DFT results

[r2SCAN] Cu3Ge [#44]: optical absorption per unit volume of a small spherical particle in water between 400 and 700 nm = 16 μm²/μm³, optical absorption per unit volume of a small spherical particle in water between 700 and 1350 nm = 3.5 μm²/μm³
[r2SCAN+U+rVV10] Tl2CrBr4 [#139]: optical absorption per unit volume of a small spherical particle in water between 400 and 700 nm = 1.7 μm²/μm³, optical absorption per unit volume of a small spherical particle in water between 700 and 1350 nm = 5.7 μm²/μm³
[r2SCAN] Mg10Ag3Au3 [#189]: optical absorption per unit volume of a small spherical particle in water between 400 and 700 nm = 12 μm²/μm³, optical absorption per unit volume of a small spherical particle in water between 700 and 1350 nm = 1.8 μm²/μm³
[r2SCAN] Cu8Ge [#139]: optical absorption per unit volume of a small spherical particle in water between 400 and 700 nm = 24 μm²/μm³, optical absorption per unit volume of a small spherical particle in water between 700 and 1350 nm = 1.7 μm²/μm³
[r2SCAN] SrMg5Au2 [#71]: optical absorption per unit volume of a small spherical particle in water between 400 and 700 nm = 21 μm²/μm³, optical absorption per unit volume of a small spherical particle in water between 700 and 1350 nm = 3.7 μm²/μm³
[r2SCAN] CaMg3Ir [P21/m]: optical absorption per unit volume of a small spherical particle in water between 400 and 700 nm = 23 μm²/μm³, optical absorption per unit volume of a small spherical particle in water between 700 and 1350 nm = 4.4 μm²/μm³
[r2SCAN] ZrNi3 [#166]: optical absorption per unit volume of a small spherical particle in water between 400 and 700 nm = 8.6 μm²/μm³, optical absorption per unit volume of a small spherical particle in water between 700 and 1350 nm = 2.4 μm²/μm³
[r2SCAN+rVV10] HgGeSe [#12]: optical absorption per unit volume of a small spherical particle in water between 400 and 700 nm = 10 μm²/μm³, optical absorption per unit volume of a small spherical particle in water between 700 and 1350 nm = 3.4 μm²/μm³